| Formula | System | Method | Remark | Result |
|---|---|---|---|---|
| gaseous SiCl(OH)3 | name: chlorotrihydroxysilane | B2GP-PLYP-D3(BJ)//ωB97X-D3(BJ) | not checked against measurements; the ion is at best metastable | electron affinity (adiabatic, anion in loosely held pieces) -0.24 eV; VDE of the anionic complex of weakly interacting fragments 4.05 eV |
| gas-phase reaction Ta(NtBu)(NEtMe)3 + HF → Ta(NtBu)F(NEtMe)2 + HNEtMe | - | transition-state theory on ωB97M(2)//PBE0-D3(BJ) | not checked against measurements; the reactants first form a complex; the barrier from the reactants' complex may be much higher | log10 of the pseudo-first-order rate coefficient (s⁻¹) at 200 °C under 100 Pa of the co-reactant 5.5; log10 of the pseudo-first-order rate coefficient (s⁻¹) at 300 °C under 100 Pa of the co-reactant 4.9; log10 of the pseudo-first-order rate coefficient (s⁻¹) at 400 °C under 100 Pa of the co-reactant 4.5 |
| Sc–Y pair (neutral atoms, isolated) | lowest electronic state found, relative to the separated-atom limit | scalar-relativistic LDA | not checked against measurements | V(r = 0.6 Å) 827.6 eV; V(r = 0.7 Å) 505.4 eV; V(r = 0.8 Å) 314.7 eV; V(r = 0.9 Å) 195.9 eV; V(r = 1 Å) 125.9 eV; V(r = 1.1 Å) 81.51 eV |
| epitaxial Ta strained to the in-plane lattice of Ti(0001) | - | PBEsol | the same calculation in r2SCAN+rVV10 missed its lab check on wetting; the slab's magnetism may be an artefact; a layer relaxed to another structure in this method | layer-resolved formation energy per atom, ML 3, relative to unstrained bulk metal 0.12 eV |